First-principles data

the reaction RuO3(OH)* + H* → RuO3* + H2O* on Al/Ru-terminated RuAl(110) by r2SCAN+rVV10//rev-vdW-DF2 (remark: this method puts whole depositions too far uphill; the slab's lower magnetic state isn't used) -> ΔE_rxn (species adsorbed separately) 0.85 eV
luzonite Ga3AlAs4 in P-43m, point defect Pt_i, chemically ordered alloy by r2SCAN with HSE06 band edges (remark: a lower state may be missing; spin-orbit coupling matters here, and is left out; less sure for a partly filled d or f shell) -> ε(0/+) − Ev 0.24 eV, Ec − ε(0/+) 1.43 eV
Sb interstitial in a-Ta75Si25, atom relaxed after insertion at the largest voids, unweighted mean over sites by r2SCAN meta-GGA (remark: a learned potential made the glass) -> atoms-in-molecules (AIM) charge on Sb in its relaxed site -0.90 e, volume of the Bader basin of Sb at its resting site 22.1 Å³, m_Sb at the local minimum 0 Bohr magnetons, separation of the antimony atom from its closest neighbor in the relaxed state 2.66 angstrom
S vacancy with added H near the interface of amorphous HfO2 on monolayer WS2, 1.5 Å from interface 1 in monolayer WS2 by HSE06+D3(BJ) (remark: one site in one model; the passivant doesn't stay bonded at the defect; its depth differs with its charge; not checked against measurements) -> Eb(H) at constant q = 0 (vs. free H atom, Eb > 0 means bound) 3.16 eV, Eb(H) at constant q = -1 (vs. free H atom, Eb > 0 means bound) 2.77 eV, passivation energy relative to a free H atom (positive for binding), EF at the valence-band edge of monolayer WS2 4.52 eV, binding energy relative to a free H atom, positive if bound, Fermi level at the gap center of 1L WS2 3.49 eV, ΔEb (positive if bound) vs. a free H atom, EF = Ec of monolayer WS2 2.77 eV
bare (-111) surface of monoclinic ZrO2, C atom (bonded to 2 C and F, and to Zr of the surface) of intact adsorbed hexafluorobutadiene, coverage 0.75 × 10¹⁴ cm⁻² by r2SCAN on r2SCAN+rVV10 geometries (remark: at best metastable, as a reacted form is lower) -> C Bader charge (ground state) 0.29 e, final-state partial charge on C from Bader analysis, including the charge of the core hole -0.56 e, screening electrons gained by the adsorbate with the core hole (Bader count, which overstates charge transfer) 0.31
reaction NbBr5* + Si* → NbBr4* + SiBr* on Si-terminated NbSi2(10-12) precovered with 13.7 Si per nm², 1.53 nm² of surface per periodic cell by rev-vdW-DF2 (remark: this method missed its lab check on clean surfaces' barriers; the surface itself rearranges; the layer has a lower arrangement that the search missed) -> Ea relative to separately adsorbed reactants 0.80 eV
GaAl7N8 in Cm, point defect Ce_Al, chemically ordered alloy, 4b site, 4 N neighbors, mean bond length 1.89 Å by DD-RSH-CAM (remark: not checked against measurements) -> maximum stable charge state 1 e, lowest stable charge state 0.00 e
the reaction SiH2I2* → SiH2I* + I* on Si-terminated C54-TiSi2(111) precovered with 3.7 N(CH3)2 per nm², 1.36 nm² cell by rev-vdW-DF2 (remark: this method missed its lab check on clean surfaces' barriers; it may split as it lands; the layer rearranges into a higher form than its reference, and a lower one may exist) -> barrier height from the adsorbed reactant to the transition state 0.63 eV
decomposition of the SiH adsorbate to H and Si adatoms on iridium (100) by r2SCAN+rVV10//rev-vdW-DF2 (remark: the same calculation in rev-vdW-DF2 missed its lab check) -> barrier height from the adsorbed reactant to the transition state 0.86 eV
gas-phase dissociation LaCl3(NMe3)⁺ (in loosely held pieces) → LaCl2(NMe3) + Cl⁺ by ωB97M-V//ωB97X-D3(BJ) (remark: not checked against measurements) -> 0 K dissociation energy 10.19 eV
cubic In2O3 (space group Ia-3) in which Br replaces 2.08% of the O atoms (9.5×10²⁰ cm⁻³), regularly spaced neutral dopants, constrained to the pristine r2SCAN cell, no SO coupling by LAK on r2SCAN geometries (remark: not checked against measurements) -> theoretical center of gravity of the in-gap impurity band relative to the valence-band maximum 0.10 eV, theoretical lowest energy of the dopant-induced band in the gap, referenced to the top of the valence band 0.06 eV, theoretical upper limit of the impurity-induced band of gap states above the valence band maximum (VBM) 0.12 eV, fractional occupation of the impurity band in the band gap 100 %, degree of localisation on Br of the impurity band in the gap 9 %, degree of localisation of the in-gap impurity band on the atoms neighbouring Br 2 %
gaseous SbHCl, name: chlorohydridoantimony by G0W0@ωB97X-D3(BJ)//ωB97X-D3(BJ) (remark: not checked against measurements) -> binding energy of occupied level 7 counted down from the HOMO, degenerate levels counted once 17.7 eV, binding energy of occupied level 8 counted down from the HOMO, degenerate levels counted once 18.5 eV, binding energy of occupied level 9 counted down from the HOMO, degenerate levels counted once 24.9 eV